HfN (P63/mmc) / PW91 (remark: doubtful: it includes the strain energy of another functional's geometry) / E_form -1.92 eV atom⁻¹ [experimental value: HfN (cubic, Fm-3m): formation enthalpy = -88.24 kcal/mol]
V2C (No. 164) / LDA / DOS near EF (about ±0.2 eV) 0.577 states/eV per atom / Fermi velocity averaged over the Fermi surface 2.183 10⁵ m/s